Calculated properties

TiTa8 in I4/mmm, (100) surface, 9.8 Å film
functional: DFT-PBEsol
work function: 3.90 eV

TaRu5 in C2/c, No. 15, neutral Ru antisite on the Ta site (RuTa), 36-atom cell, Ru-rich growth conditions
functional: DFT-PBEsol
formation energy: 0.41 eV

312 MAX phase Zr3C2Sn, neutral Zr vacancy defect (VZr) (3-fold site), periodic cell with 36 atoms
functional: DFT-r2SCAN
mean outward shift of the defect site's first shell of neighbours: 0.168 Å
largest shift of a host atom: 0.171 Å

Ti4WGe3 in C2/c, No. 15
functional: DFT-HSE06
density of states within about 0.4 eV of the Fermi level: 0.433 states/eV per atom

HfVS2Te2 in P2/m, sheet, 1 layer
functional: HSEsol
largest spin moment on one atom: 1.709 μB

La2ZnVO6 in R-3, (11-20) surface, 8.4 Å film
functional: DFT-PBEsol
ionization potential: 3.68 eV

fluorite-type AuAl2, substitutional Ga on the Au site (GaAu), doped with 12.5% gallium
functional: DFT-HSE06
density of states within about 0.4 eV of the Fermi level: 0.228 states/eV per atom

K2TlInAu4I8 in P222, No. 16
functional: DFT-PBEsol
formation energy: -0.64 eV/atom

KCuF3 in Pm-3m, No. 221, neutral F vacancy defect (VF), pure-element reservoirs, 40-atom supercell
functional: DFT-PBEsol
formation energy: 2.97 eV

TaOCl2Br in C2/m, No. 12, substitutional Te on the Cl site (TeCl) (2-fold site), substitution level 1/12
functional: RS-DDH
calculated widest gap near the Fermi level: 2.781 eV
calculated gap between filled and empty levels: 2.781 eV
net spin moment of the cell: 1 μB
largest spin moment on one atom: 0.640 μB

LaTaO4 in C2/c, No. 15
functional: DFT-HSE06
formation energy: -3.40 eV/atom

Nb2Ir2GaBi in Fdd2, No. 43, substitutional Co on the Ir site (CoIr), substitution level 1/8
functional: DD-r²SCANH
calculated widest gap near the Fermi level: 0.887 eV
calculated gap between filled and empty levels: 0.887 eV

MgTaGe in P4/nmm, No. 129, (100) surface, 11.9 Å thick layer
functional: DFT-HSE06
calculated band gap: 0.00 eV

ordered Al0.5Ga0.5NbO4 in Cm, No. 8
functional: SevenNet-0+D3(BJ) (machine-learned potential)
shear modulus (Hill average): 61.44 GPa
Young's modulus (Hill average): 164.7 GPa
highest zone-centre vibration of the computed cell: 909.5 cm⁻¹
energy of mixing from GaNbO4 and AlNbO4 in the C2/m structure: 3.709 meV/atom
Poisson's ratio (Hill average): 0.340
longitudinal speed of sound in a polycrystal: 7.444 km/s

Sr3Cr2O8 in R-3m, No. 166, neutral O vacancy defect (VO) (5-fold site), periodic cell with 26 atoms
functional: DFT-HSE06
net spin moment of the cell: 6 μB
largest spin moment on one atom: 1.624 μB

CoPd2Ni9 in P4/mmm, No. 123, neutral Ni vacancy defect (VNi) (site 2 of 4), periodic cell with 48 atoms
functional: DFT-PBEsol
density of states within about 0.4 eV of the Fermi level: 1.410 states/eV per atom
spin polarisation near the Fermi level: -63.07 %
largest spin moment on one atom: 1.835 μB

SrCa2Zn2, (100) thin film, thickness ≈ 9 Å, indices referred to the ordered cell
functional: GAM
density of states within about 0.2 eV of the Fermi level: 0.897 states/eV per atom

CaTl2Br4 in C2/m, No. 12, (100) surface, 6.1 Å thick layer
functional: r²SCAN+SOC
electron affinity: 2.87 eV

LiNbO3-type LiReO3, (11-20) surface, 10.1 Å thick layer
functional: DFT-r2SCAN
work function: 4.69 eV

Mg2Fe3P in R-3m
functional: PET-OMat-S (machine-learned potential)
remark: not the ground state
bulk modulus: 97 GPa

In2AlPSb2 in Cm, No. 8, substitutional Ga on the Al site (GaAl) (next to 2 P and 2 Sb), substitution level 1/6
functional: DFT-PBEsol
substitution energy: 0.23 eV

Ca2MgPt2 in Immm, (100) surface, 4.3 Å film
functional: HSEsol
work function: 3.29 eV

HfAs in R3m, No. 160, neutral Hf self-interstitial (Hf_i), 28-atom cell, Hf-rich growth conditions
functional: optB88-vdW
remark: doubtful: it includes the strain energy of another functional's geometry
formation energy: 4.29 eV

HfSnS4 in Pmc2_1, No. 26, nanosheet, 1L nanosheet
functional: r²SCAN+D3(BJ)
ionization potential: 6.92 eV

Fe11Si in C2/m, No. 12
functional: PBEsol+DMFT
largest lasting moment of a d shell in the paramagnet: 2.190 μB
largest instantaneous moment of a d shell: 2.536 μB

3R-Lu2CCl2, nanosheet, 1L nanosheet
functional: HSE06+D3
ionization potential: 6.21 eV

Sr2Pb2Sb2O in I4mm, No. 107
functional: DFT-r2SCAN
density: 6.905 g/cm³
mean distance to the nearest neighbour: 2.764 Å
lattice constant a: 4.912 Å
lattice constant c: 16.93 Å
mean distance from Sr to its nearest neighbour: 2.461 Å
mean distance from Pb to its nearest neighbour: 2.888 Å

LiRhSe2 in P-3m1, No. 164
functional: DFT-PBEsol
median energy of the optical transitions: 1.753 eV

Mg2HgZn3Te6 in P3m1, No. 156, neutral Te vacancy defect (VTe) (site 3 of 6), periodic cell with 36 atoms
functional: DFT-HSE06
mean outward shift of the defect site's first shell of neighbours: -0.169 Å
largest shift of a host atom: 2.130 Å

MoRu5 in P-6m2, No. 187, substitutional Ni on the Ru site (NiRu) (site 4 of 6), doped with 10% nickel
functional: r²SCAN+SOC
density of states within about 0.4 eV of the Fermi level: 0.932 states/eV per atom

KLiS in P4/nmm, No. 129, (100) surface, 4.3 Å thick layer
functional: DFT-r2SCAN
surface energy: 0.39 J/m2

Cu3Ga3Se2Te4 in C2, No. 5, substitutional Cd on the Cu site (CdCu) (site 1 of 3), substitution level 1/6
functional: r²SCAN+rVV10
calculated widest gap near the Fermi level: 0.351 eV
calculated gap between filled and empty levels: 0.000 eV